Calculated properties

compound  case  functional  remark  H–H distance at the transition state (breaking bond) [Å]  absolute value of the transition-state imaginary frequency, frozen slab [1/cm]  Bader charge on the adsorbate in the transition state (net) [e]  ZPVE correction to the forward barrier height [eV]
H₂* dissociation to 2 H* on Ir(211) + 2.2 MeCp/nm²  periodic surface cell of 1.82 square nanometres  rev-vdW-DF2  the barrier may be too high, as the path starts above the reactants' lowest state; the saddle is mainly another motion than the bond's breaking  0.78  381  0.00  0.00
reaction H2* → 2 H* on Al/Ir-terminated IrAl(110) precovered with 3.9 Al per nm²  periodic surface cell of 1.02 square nanometres  rev-vdW-DF2  -  1.14  1209  -0.53  -0.01